Simulation summary

## Ir_3 on Si(111) terminated with 1 ML CH3, counted as one CH3 per top Si atom, best structure from the search, no reaction with the substrate
r2SCAN+rVV10 results
remark: this method missed its lab check; may include a change of the surface itself; an atom lies within the surface; includes the cost of raising sunken adatoms to the surface; rests on an intact structure that is metastable against reacting with the surface
−E_form per atom of the adsorbed cluster, relative to isolated adatoms (positive = stable): -2.48 eV

## a 6-atom Mg cluster on α-cristobalite SiO2(101) with 4.9 single silanols per nm², lowest form found, unreacted with the surface
r2SCAN+rVV10 results
remark: this method missed its lab check; may include a change of the surface itself
−E_form per atom of the adsorbed cluster, relative to isolated adatoms (positive = stable): 0.53 eV
energy required to detach a single atom from the cluster onto the bare surface as an isolated adatom: 0.58 eV
formation energy per atom relative to the bulk metal: 1.09 eV
E_b/n relative to isolated gas-phase atoms (positive = bound): 0.72 eV
reaction energy for dissociation into adsorbed fragments of 4 and 2 atoms: 1.05 eV
reaction energy for dissociation into adsorbed fragments of 3 and 3 atoms: 1.63 eV

## 4-atom magnesium nucleus on clean θ-TaN(0001) (Ta-terminated), best structure from the search, no reaction with the substrate
r2SCAN+rVV10 results
remark: this method missed its lab check; the program warned about an electronic state; the slab's magnetism may be an artefact
−E_form per atom of the adsorbed cluster, relative to isolated adatoms (positive = stable): -0.15 eV
energy required to detach a single atom from the cluster onto the bare surface as an isolated adatom: -0.19 eV
formation energy per atom relative to the bulk metal: -0.67 eV
E_b/n relative to isolated gas-phase atoms (positive = bound): 2.49 eV
reaction energy for dissociation into adsorbed fragments of 2 and 2 atoms: -0.13 eV

## a 4-atom Mn cluster on bare wurtzite ZnO(10-10), lowest form found, unreacted with the surface
PBEsol results
remark: the same calculation in r2SCAN+rVV10 missed its lab check; the intact adatom is only metastable; rests on an intact structure that is metastable against reacting with the surface
−E_form per atom of the adsorbed cluster, relative to isolated adatoms (positive = stable): 0.24 eV
energy required to detach a single atom from the cluster onto the bare surface as an isolated adatom: 0.65 eV

## 5-atom Ir nanocluster on ML h-BN, best structure from the search, no reaction with the substrate
rev-vdW-DF2 results
remark: the same calculation in r2SCAN+rVV10 missed its lab check
−E_form per atom of the adsorbed cluster, relative to isolated adatoms (positive = stable): 2.95 eV

## Mn_2 adsorbed on pristine β-Si3N4(0001), best structure from the search, no reaction with the substrate
PBEsol results
remark: the same calculation in r2SCAN+rVV10 missed its lab check; the flat form may be barely stable, or a saddle; the surface is metastable, as it has a lower form
−E_form per atom of the adsorbed cluster, relative to isolated adatoms (positive = stable): -0.43 eV
energy required to detach a single atom from the cluster onto the bare surface as an isolated adatom: -0.85 eV
E_b/n relative to isolated gas-phase atoms (positive = bound): 4.36 eV

## cluster of 3 In atoms on Rh(111), best structure from the search, no reaction with the substrate
RPBE results
remark: the same calculation in r2SCAN+rVV10 missed its lab check
−E_form per atom of the adsorbed cluster, relative to isolated adatoms (positive = stable): 0.01 eV
energy required to detach a single atom from the cluster onto the bare surface as an isolated adatom: 0.01 eV
E_b/n relative to isolated gas-phase atoms (positive = bound): 2.88 eV

## 5-atom Zn cluster on TiN(111) terminated by a complete O layer at the positions of the next N layer, best structure from the search, no reaction with the substrate
PBEsol results
remark: the same calculation in r2SCAN+rVV10 missed its lab check; a larger cell may hold a lower, longer shape; an idealized termination
−E_form per atom of the adsorbed cluster, relative to isolated adatoms (positive = stable): 0.78 eV
energy required to detach a single atom from the cluster onto the bare surface as an isolated adatom: 0.74 eV
formation energy per atom relative to the bulk metal: 0.74 eV
E_b/n relative to isolated gas-phase atoms (positive = bound): 0.84 eV
reaction energy for dissociation into adsorbed fragments of 3 and 2 atoms: 0.48 eV